4H-silicon carbide, nearest-neighbor H_i–N_i pair, 4H polytype, charge +1, Cs symmetry, local vibrational mode: the highest of 5, mainly a stretch of C-H
functional: r2SCAN
anharmonic fundamental wavenumber without mode coupling: 2851 1/cm
anharmonic first-overtone frequency: 5560 1/cm
anharmonically corrected fundamental band position after H-to-D exchange: 2114 1/cm
ν(H)/ν(D) (anharmonic): 1.348
(ν_anh − ν_harm)/ν_harm: -4.7 %

H interstitial in low-density amorphous InGaZnO4 (4.75 g/cm³), 168-atom sample no. 8
functional: HSE06 (relaxed in HSE06) + transition-state theory with r2SCAN prefactors
remark: a learned potential made the glass; the activation energy is too high, to judge by measurements
defect diffusivity at 100 °C in charge state +1, as log10(D in cm²/s): -26.4
defect diffusivity at 200 °C in charge state +1, as log10(D in cm²/s): -21.3
defect diffusivity at 300 °C in charge state +1, as log10(D in cm²/s): -18.0
defect diffusivity at 400 °C in charge state +1, as log10(D in cm²/s): -15.6

anatase TiO2 with 1 Nd for Ti and 1 F for O in 8 formula units, lowest arrangement found, stress-free, space group Cm, the ideal anatase cell's axes a ≤ b, single domain at 0 K and fixed strain
functional: LDA
remark: the same calculation in r2SCAN+rVV10 missed its lab check; a very soft mode makes the permittivity uncertain along one axis; functionals disagree over twofold along one direction; the cell is polar, so this may be a frozen ferroelectric's response
minimum eigenvalue of the total (electronic + ionic) dielectric tensor: 23.7
middle principal value of the diagonalised static permittivity tensor: 32.4
largest principal static dielectric constant: 80.5

W(110) (clean surface), reaction MoCl5 → MoCl4* + Cl* at a full inhibitor layer of 1,2-ethanedithiol (bound by ethanedithiol → C2H4* + 2 S* + H2; 2.0 per nm²), 1.48 nm² cell
functional: r2SCAN+rVV10
remark: not checked against measurements; from a constrained structure, not a true saddle; the inhibitors move aside, over an unknown barrier
ΔE‡ relative to the separated reactants: -2.01 eV
ETS(inhibited) − ETS(uninhibited), each at its best site: 4.75 eV

EtCp* + O* → cyclo[C(CH2CH2)CHCHCHCH]* + OH* on Ru(10-11)
functional: rev-vdW-DF2
remark: this method missed its lab check
barrier height from the separately adsorbed reactants: 1.48 eV

silicon, nearest-neighbor Ge_Si–Li_i pair, charge +1, atom: Ge with 4 Si at 2.38 to 2.44 Å and 1 Li at 2.44 Å, part of the defect
functional: PBEsol ΔSCF on r2SCAN geometries
remark: such values missed their lab check; one k-point can split like atoms by about 0.3 eV
ΔEB(Ge 2p) relative to Ge_Si (q = 0): 0.47 eV

adsorbate-free Cu(111) surface, ordered monolayer of the phosphonic acid C6H2F5O3P (R-PO(OH)2 → RPO3H* + ½ H2, R = pentafluorophenyl), 2.6 molecules per nm², 1 per cell
functional: rev-vdW-DF2
remark: this kind of calculation missed its lab check
molecular layer thickness, taken as the vertical distance from the uncoated surface's top atom to the layer's top atom, H not counted: 7.1 Å

the gas-phase reaction BiMe2(iPr) → BiMe2 + iPr
functional: a collision-limit estimate on r2SCAN-D4//PBE0-D3(BJ)
remark: not checked against measurements
upper-limit estimate of log10(k∞ / s⁻¹) at T = 200 °C: 1.4
upper-limit estimate of log10(k∞ / s⁻¹) at T = 300 °C: 4.5
upper-limit estimate of log10(k∞ / s⁻¹) at T = 400 °C: 6.8

gas-phase dissociative electron attachment e⁻ + Cr(acac)2 → Cr(acac) + acac⁻, acac: acetylacetonato
functional: r2SCAN-D4//ωB97X-D3(BJ)
remark: not checked against measurements
thermochemical reaction threshold ΔE(0 K): 2.71 eV

a single In adatom on α-cristobalite SiO2(101) with 4.9 F per nm², unreacted with the surface
functional: rev-vdW-DF2
remark: the same calculation in r2SCAN+rVV10 missed its lab check
adatom adsorption energy vs. free atom, sign chosen so that positive means bound: 0.27 eV

single Rh adatom at an Ru-substituted B-type step of Rh(111), with every second edge atom replaced by Ru
functional: PBEsol
remark: the same calculation in r2SCAN+rVV10 missed its lab check on barriers; the added element's arrangement is assumed
migration barrier on the upper terrace, by hopping: 0.261 eV
diffusion barrier for hopping along the lower step edge: 0.802 eV
interlayer hopping barrier Ea, upper step edge → lower terrace: 0.294 eV
Ehrlich–Schwoebel barrier for hopping (step-descent saddle energy minus terrace saddle energy): -0.095 eV
step-descent barrier by exchange, from the upper step edge: 0.387 eV
Schwoebel barrier for exchange at the step edge (descent saddle less terrace saddle): -0.002 eV

anosovite-type tantalum(V) nitride, Al_i
functional: DD-RSH-CAM + a hydrogenic model with r2SCAN's band mass
remark: a lower state may be missing; this method missed its lab check
(3+/2+) CTL above the VBM: 2.27 eV
(3+/2+) CTL below the CBM: 0.03 eV
(2+/+) CTL above the VBM: 2.29 eV
(2+/+) CTL below the CBM: 0.01 eV
(+/0) CTL above the VBM: 2.30 eV
(+/0) CTL below the CBM: 0.00 eV

NaAuGe (Imm2, #44), r2SCAN structure, axes a < b < c
functional: r2SCAN+SOC + Boltzmann transport with a constant relaxation time
remark: the same calculation in r2SCAN missed its lab check on Hall coefficients for a constant mean free path; so anisotropic that a polycrystal's value can lie far from the mean
ordinary Hall coefficient for B ∥ a and ωcτ ≪ 1 at 295 K (RH < 0 for electrons): 3.99 ×10⁻¹⁰ m³/C
ordinary RH at 295 K (H ∥ b, low-field limit, negative if electron-like): 1.87 ×10⁻¹⁰ m³/C
low-field ordinary Hall coefficient RH at 295 K for B ∥ c: 3.73 ×10⁻¹⁰ m³/C
direction-averaged ordinary low-field Hall coefficient RH at 295 K (negative for electrons): 3.20 ×10⁻¹⁰ m³/C

substitutional Cl on Al sites at the RuAl(110)/TiN(111) interface (Ti-terminated TiN), one solute atom per 1.64 nm², matched at 13:21 surface cells, rotated by 11.3°, TiN strained by 1.7% and -1.2%
functional: r2SCAN
remark: this method missed its lab check; an idealized interface, with no sites tried inside the TiN; a lower, rearranged form isn't counted; the conductor would break within itself first
change in ideal work of separation per segregant atom, Rice-Wang thermodynamic model, segregant on the RuAl fracture surface (negative if embrittling): -2.27 eV
areal change in work of separation caused by the solute (negative if embrittling), solute on the RuAl fracture surface: -0.22 J/m2

the gas-phase reaction VEt4 + NH3 → VEt3(NH2) + C2H6
functional: ωB97M(2)//PBE0-D3(BJ)
remark: not checked against measurements; the barrier from the reactants' complex may be much higher
one-step activation enthalpy at 298 K relative to the separated reactants: 64.8 kJ mol⁻¹

cyclic adsorbate cyclo[CH(CH2CH3)CH2CH2CH2CH2] on a Co(0001) slab
functional: rev-vdW-DF2
longest C–C bond in the adsorbed species: 1.55 Å

isolated neutral Y–In atom pair, lowest electronic state found, relative to the separate atoms
functional: scalar-relativistic LDA
remark: not checked against measurements
interaction energy at a separation of 0.7 Å: 951.9 eV
interaction energy at a separation of 0.8 Å: 569.1 eV
interaction energy at a separation of 0.9 Å: 347.7 eV
interaction energy at a separation of 1 Å: 220.6 eV
interaction energy at a separation of 1.1 Å: 144.7 eV
interaction energy at a separation of 1.2 Å: 97.02 eV

formation of CH2* and CH* from CH2CH* on (10-11)-oriented hexagonal MoSi2 with a terminating Si layer
functional: optB88-vdW//rev-vdW-DF2
remark: the same calculation in rev-vdW-DF2 missed its lab check
energy barrier for the surface reaction from the adsorbed initial state: 1.03 eV

HI adsorbed on hydroxylated monoclinic HfO2(-111), with 2.3 terminal OH and 2.3 bridging OH per nm², coverage 0.76 per nm², intact
functional: r2SCAN+rVV10
remark: not checked against measurements; at best metastable, as a reacted form is lower in r2SCAN+rVV10
adsorption energy (negative if bound): -0.56 eV

clean TiN(100), surface N atom (bonded to 5 Ti, and to C of the adsorbate; 0.1 Å below the adsorbate-free surface's top heavy atom) beside intact adsorbed CO2, coverage 0.86 per nm²
functional: RPBE ΔSCF on r2SCAN+rVV10 geometries
remark: its lab check passed, but had no case like this
N 1s BE (vs. EF, one-point calibration to experiment): 397.80 eV
N 1s chemical shift referenced to the substrate's own N 1s line: 0.58 eV

gallium(III) nitride, Ar_i
functional: DD-RSH-CAM
remark: the carriers may be the host's own; a lower state may be missing; this method missed its lab check
(2+/+) CTL above the VBM: 0.97 eV
(2+/+) CTL below the CBM: 2.66 eV
(+/0) CTL above the VBM: 1.82 eV
(+/0) CTL below the CBM: 1.81 eV

cubic In2O3 (space group Ia-3) in which Ti replaces 3.12% of the In atoms (9.5×10²⁰ cm⁻³), periodic array of neutral dopants, site beside 6 O, at the undoped r2SCAN lattice, site symmetry 2, no spin-orbit coupling
functional: r2SCAN
remark: the same calculation in HSE06 missed its lab check; another form is close in energy, and other methods may prefer it
calculated electron-induced band gap change in the pristine host (jellium model, equal carrier density): -0.020 eV
shift of the absorption edge to higher energy in the dopant-free host with the same number of extra electrons in jellium: 1.206 eV
optical effective mass for the same electron doping modelled by a uniform neutralising background instead of dopants: 0.388 m_e
unscreened ħω_p (undoped host, same electron count, jellium background): 1.84 eV

gaseous GeMe3(NCO)
functional: PBE0-D3(BJ)
distance from the central Ge to the ligand C atom: 1.939 Å
distance from the central Ge to the ligand N atom: 1.855 Å
IAO atomic charge at the Ge centre: 1.17 e
QTAIM charge on the central Ge: 1.79 e

free-standing (111) slab of polar orthorhombic (Pca21) Hf0.5Zr0.5O2 with 3 cation layers, polar axis c, Hf and Zr in alternate planes, 1×2 cell, with 1 × (O²⁻ added on the positive face and O²⁻ taken off on the negative face) per 91 Å² cell
functional: r2SCAN on r2SCAN+rVV10 geometries
remark: not checked against measurements
specific surface energy (mean of both faces): 1.3 J/m2
total energy relative to the bulk m-phase (P21/c): 680.2 meV per cation
parent-crystal ΔE vs. bulk monoclinic (P21/c): 54.6 meV per cation
ΔE per added surface charge pair vs. the bare slab (ΔE < 0 is favorable): -0.324 eV
electron potential energy in vacuum outside the positive polar surface minus that outside the negative one: 0.16 eV

the transition state of the gas-phase oxidative addition Ir(MeCp) + CH4 → IrH(MeCp)(CH3), triplet path, step 2 of 2
functional: ωB97X-D3(BJ)
imaginary-mode wavenumber (magnitude): 774 1/cm
sum of Hirshfeld charges on the atoms of the first reactant: -0.02 e
α minus β electron population on the first reactant's atoms: 1.82

cubic diamond (carbon), S_C, charge 0
functional: r2SCAN
remark: such values missed their lab check
mean C 1s BE shift vs. defect-free bulk in the initial-state approximation (2 atoms 1.7 Å from the defect centre, lower-valued of 2 groups at this distance): -0.88 eV
initial-state ΔEB(C 1s) w.r.t. perfect crystal (avg. of 2 atoms at r = 1.7 Å from defect center, higher-valued of 2 site types at this r): 0.56 eV
initial-state C 1s BE shift vs. the perfect crystal (avg. of 4 atoms, 2.4 Å from defect center): 0.05 eV
initial-state C 1s BE shift vs. the perfect crystal (avg. of 2 atoms, 2.6 Å from defect center): 0.19 eV
initial-state C 1s core-level binding-energy shift relative to the perfect crystal (single atom 2.7 Å from the defect center, lower value of the 2 inequivalent sites at that distance): -0.35 eV
initial-state ΔEB(C 1s) w.r.t. perfect crystal (avg. of 4 atoms at r = 2.7 Å from defect center, higher-valued of 2 site types at this r): 0.37 eV

the aqueous cleavage of the Si-O bond of Si(OH)3-OH by HF with H3PO4, 3 further explicit waters, etchant at 1 mol/L, its parts already together, associative path
functional: ωB97M-V/C-PCM//B3LYP-D4
remark: this method missed its lab check
maximum Gibbs energy rise from the reactants or any minimum to a later transition state at 25 °C: 64.8 kJ mol⁻¹
log₁₀(k_TST/s⁻¹) per bond (25 °C, [preassociated etchant] = 1 M): 1.4

Ge in place of one Si atom 5.3 Å below the Si-terminated ZrSi2(021) surface, axes c < a < b
functional: RPBE on rescaled rev-vdW-DF2 geometries
remark: the same calculation in rev-vdW-DF2 missed its lab check on pure metals
substitutional formation energy E_form (Ge supplied by solid germanium, Si removed to solid silicon): 0.12 eV

w-AlN:Yb with Yb at 8.33% of cation sites, stress-free, one quasi-random Al44Yb4N48 cell
functional: LDA
remark: not checked against measurements
cell parameter a: 3.143 Å
cell length c: 4.977 Å

non-crystalline In-Zn oxide of metal composition In:Zn = 1:2, O atom (bonded to 3 In at 2.06 to 2.09 Å), defect-free, quenched sample 2
functional: r2SCAN
remark: such values missed their lab check; a learned potential made the glass
¹⁷O quadrupolar coupling constant C_Q: 5.23 MHz
electric-field-gradient (EFG) asymmetry η: 0.20

the aqueous cleavage of the Si-N bond of Si(NHSiH3)2F-NHSiH3 (a cluster model of silicon nitride) by two HF, 3 further explicit waters, etchant at 1 mol/L, its parts already together, associative path
functional: ωB97M-V/SMD//B3LYP-D4
remark: this method missed its lab check; ωB97M-V's Si-N barriers are far below those from measured etch rates
maximum Gibbs energy rise from the reactants or any minimum to a later transition state at 25 °C: 44.9 kJ mol⁻¹
log₁₀(k_TST/s⁻¹) per bond (25 °C, [preassociated etchant] = 1 M): 4.9

wurtzite ZnO (P63mc), Ag on Zn's site next to S on O's site, charge -1, atom: Zn with 3 O at 1.97 to 1.98 Å and 1 S at 2.22 Å, 2.2 Å from the defect
functional: PBEsol ΔSCF on r2SCAN geometries
remark: such values missed their lab check, which had only other elements
change in zinc 2p binding energy from its perfect-crystal value: -0.26 eV